First-principles data

GeSi3O8 [P-4] / PBE / E_form -2.48 eV atom⁻¹